{"compound": "the reaction CH3N(C)CH2CN(CH)CH3* → CH3N(C)CH2CNCH3* + CH* on Co(0001)", "method": "optB88-vdW//rev-vdW-DF2", "remark": "not checked against measurements", "ΔE of reaction with adsorbates at infinite separation [eV]": -0.82}
{"compound": "third transition state in the aqueous cleavage of the Ge-O bond of GeF3-OSi(OH)3 (a cluster model of a silicate of Ge) by HF with H3O⁺", "system": "3 further explicit waters, etchant at 1 mol/L, its parts already together, associative path; at this point: H transfer", "method": "ωB97M-V/SMD//B3LYP-D4", "Ge-O Wiberg bond order (bond to the leaving group)": 0.45, "IAO atomic charge at the Ge centre [e]": 1.87, "IAO-derived partial atomic charge on the O being displaced [e]": -0.88}
{"compound": "amorphous In-Zn-O with In:Zn = 1:3", "system": "Zn atom (bonded to 5 O; 2.50 Å from the defect) at interstitial H (charge -1; as a hydroxyl; nearest metals Zn at 2.3 Å, Zn at 2.4 Å, Zn at 2.5 Å, Zn at 2.5 Å and Zn at 2.5 Å)", "method": "DFT (r2SCAN)", "remark": "not checked against measurements; a learned potential made the glass; it may ionize in a larger cell; metals trap two of the electrons, and in HSE06 such forms are almost never as stable as charge +1; without the cell's charged background, about 0.2 eV higher per unit of positive charge; with the core hole its sign may differ", "initial-state Zn 1s core-level binding energy shift relative to the Zn average in the defect-free film [eV]": -0.26, "Zn 1s binding energy shift without final-state effects, relative to the same atom in the absence of the defect [eV]": 0.10}
{"compound": "MgO", "space_group": "Fm-3m", "system": "Sc on Mg's site next to interstitial H, in its lowest form at each charge", "method": "hybrid DFT (HSE06)", "remark": "not checked against measurements", "defect relaxation volume for q = 0 [Å³]": 11.3, "slope of the defect formation energy versus biaxial strain in the (001) plane (tensile positive) for charge state 0 [meV/%]": -160, "strain derivative of the defect formation energy for uniaxial stress along [110] (tensile strain positive), charge state 0, minimum over defect orientations [meV/%]": -77, "strain sensitivity of the defect formation energy under [110] uniaxial tensile stress, signed maximum over orientations (q = 0) [meV/%]": -76}
{"compound": "formation of Al(CH3)2* and H* from AlH(CH3)2* on the Al/Ir-terminated IrAl(110) slab with PF3 preadsorbed at a surface density of 2.9 nm⁻²", "system": "surface cell area 1.02 nm²", "method": "r²SCAN+rVV10//rev-vdW-DF2", "remark": "the same calculation in rev-vdW-DF2 missed its lab check on clean surfaces' barriers; no saddle, as the path falls straight to the products", "maximum energy along the proposed reaction path, relative to the gas-phase reactant [eV]": -2.96}
{"compound": "orthorhombic Pca2₁ ZrO2", "system": "(101) film, biaxial strain ε = -3%, uniform switching, oxygen passing through the cation planes via the Pbcm structure", "method": "r²SCAN+rVV10", "remark": "not checked against measurements", "ferroelectric switching barrier [meV per formula unit]": 92.6, "Psp (half the switching charge along c) [μC/cm2]": 63.3, "spontaneous polarization in the film thickness direction [μC/cm2]": 46.9}
{"compound": "a-InGaZnO (In:Ga:Zn = 3:2:1)", "system": "O atom (bonded to 2 In and 1 Ga; 2.62 Å from the defect) at interstitial H (charge -1; as H on metal; nearest metals In at 1.9 Å, In at 1.9 Å, Zn at 2.3 Å, In at 2.7 Å and Ga at 3.3 Å)", "method": "LAK on r²SCAN geometries", "remark": "such values missed their lab check; a learned potential made the glass; usually not the lowest form at this charge", "C_Q (e²qQ/h) of ¹⁷O [MHz]": 4.02}
{"compound": "the aqueous cleavage of the Si-C bond of SiF3-CH(SiH3)2 (a cluster model of SiC or SiCO) by HF", "system": "3 further explicit waters, etchant at 1 mol/L, associative path", "method": "ωB97M-V/C-PCM//B3LYP-D4", "remark": "this method missed its lab check", "ΔG of the product complex vs. separated reactants (25 °C) [kJ/mol]": -61.6}
{"compound": "GaN(10-10) with full NH2 coverage of the surface Ga sites and full H coverage of the surface N sites (one per site)", "system": "reaction N-GaMe2* + NH2 → N-GaMe(NH2)* + Me (ligand's substitution by a radical; following N-H* + GaMe3 → N-GaMe2* + CH4; the grafted Ga is bonded to one N and one NH2 of the surface), 0.99 nm² surface cell", "method": "transition-state theory on HSE06-D3(BJ)//r²SCAN+rVV10", "remark": "not checked against measurements", "log10 of the number of barrier crossings per second per free site from the gas at 1 Torr, 100 °C": -9.3, "log10 of the number of barrier crossings per second per free site from the gas at 1 Torr, 200 °C": -6.8, "log10 of the number of barrier crossings per second per free site from the gas at 1 Torr, 300 °C": -5.2, "log10 of the number of barrier crossings per second per free site from the gas at 1 Torr, 400 °C": -4.0, "log10[k(100 °C)/s⁻¹], starting from the adsorbed state": -2.5, "log10[k(200 °C)/s⁻¹], starting from the adsorbed state": 0.3}
{"compound": "amorphous Ga-Zn oxide (Ga:Zn = 2:1)", "system": "O atom (neighbours Ga at 1.86 Å (which has 4 O), Zn at 2.00 Å (4 O), Zn at 2.01 Å (4 O), Zn at 2.15 Å (4 O)), defect-free, quenched sample 8, rearranged to a lower form, 1 eV broadening, energy scale calibrated to ZnO's measured peak", "method": "r²SCAN with a full core hole", "remark": "not checked against measurements; a learned potential made the glass", "O K-edge XANES peak height (absolute cross section, peak 1 of 3) [Mb]": 0.99, "σ_abs at O K-edge peak 2 of 3 [Mb]": 1.39, "O K-edge NEXAFS cross section at the 3rd of 3 maxima [Mb]": 0.33}
{"compound": "oxygen interstitial (O_i) in a-In-Ga-Zn-O with In:Ga:Zn = 1:3:2", "method": "HISS", "remark": "a learned potential made the glass; not checked against measurements; it may sooner change its charge at some sites; a lower hop is often missed", "standard deviation over sites of the lowest single-hop barrier (charge -2, the spare oxide ion moves on) [eV]": 0.47}
{"compound": "hafnon (HfSiO4)", "system": "F–F complex (F_{O}–F_{O}), charge +1, spin 1/2, about C2 symmetry, nucleus: O with 1 Si at 1.63 Å and 2 Hf at 2.13 to 2.31 Å, 3.22 Å from the atom with the most spin, mean of 2 alike", "method": "PBEsol on HSE06 geometries", "remark": "this charge is never the stable one; the sign means little, as η is near 1", "¹⁷O NQCC [MHz]": -2.75}
{"compound": "α-quartz SiO2", "space_group": "P3221", "system": "Hf on Si's site next to N on O's site, charge +1, spin 1, about C1 symmetry, nucleus: O with 1 Si at 1.61 Å and 1 Hf at 1.88 Å, 2.86 Å from the atom with the most spin", "method": "DD-PBE0 on HSE06 geometries", "Fermi contact hyperfine coupling a_iso of ¹⁷O [MHz]": -2.01, "anisotropic part b of the ¹⁷O hyperfine interaction (A∥ = a_iso + 2b) [MHz]": -1.38, "¹⁷O NQCC [MHz]": -2.77, "spin density integrated over the atom's Voronoi cell [electrons]": 0.013}
{"compound": "Al at the W(001)/TiN(001) coincidence interface", "system": "0.80 nm² of interface per solute atom, surface cell ratio 8:9, relative rotation 45°, residual TiN strain -0.2% / -0.2%", "method": "DFT (r2SCAN)", "remark": "this method missed its lab check; an idealized interface, with no sites tried inside the TiN", "Rice-Wang strengthening energy per solute atom (positive = strengthening, negative = embrittling), solute remaining on the W surface [eV]": -1.29, "ΔW_sep (solute on the W fracture surface) [J/m2]": -0.26}
{"compound": "the reaction HfCpCl* → Hf(Cp)* + Cl* on Si-terminated HfSi(210) (axes b < c < a)", "method": "rev-vdW-DF2", "remark": "this method puts whole depositions too far uphill", "ΔE of reaction with adsorbates at infinite separation [eV]": 0.94}
{"compound": "fluorinated (001)-oriented m-HfO2 slab with 7.6 bridge-bonded F atoms per nm²", "system": "intact adsorbed aniline, adsorbate coverage of 0.95 per nm²", "method": "r²SCAN on r²SCAN+rVV10 geometries", "remark": "one of several forms of this termination; the surface is metastable, as it has a lower form", "ΔE_vac (adsorbate-covered minus adsorbate-free surface) [eV]": -0.77}